| Crystal | Case | Method | Remark | Result |
|---|---|---|---|---|
| clean TiN(100) surface | reaction Ru(dmbd)(CO)3 → Ru(dmbd)(CO)2* + CO* (Ru(dmbd)(CO)3 = tricarbonyl(2,3-dimethylbutadiene)ruthenium), 1.16 nm² of surface per supercell | r2SCAN+rVV10 | - | partial charge of the reacting Ti atom at the transition state from Bader analysis 1.85 e; partial charge of the reacting N atom at the transition state from Bader analysis -1.71 e; partial charge of the reacting Ru atom at the transition state from Bader analysis 0.73 e; partial charge of the reacting C atom at the transition state from Bader analysis 0.62 e |
| clean C54-TiSi2(001) | reaction Mo(NMe2)4 → Mo(NMe2)3* + NMe2* (Mo(NMe2)4 = tetrakis(dimethylamido)molybdenum), 1.57 nm² of surface per supercell | r2SCAN+rVV10 | other bonds change too; the slab has a lower form | partial charge of the reacting Ti atom at the transition state from Bader analysis 1.39 e; partial charge of the reacting Si atom at the transition state from Bader analysis -0.45 e; partial charge of the reacting Mo atom at the transition state from Bader analysis 1.26 e; partial charge of the reacting N atom at the transition state from Bader analysis -1.23 e |
| a-TiO2 with a surface OH coverage of 4.1 per nm² | reaction C5H7O2* + H* → Hacac at a full inhibitor layer of acetylacetone (enol) (bound by Hacac + OH* → C5H7O2* + H2O; 2.0 per nm²), 1.46 nm² of surface per supercell | r2SCAN+rVV10 | one patch of a glass that a learned potential made | partial charge of the reacting Ti atom at the transition state from Bader analysis 2.33 e; partial charge of the reacting H atom at the transition state from Bader analysis 0.66 e |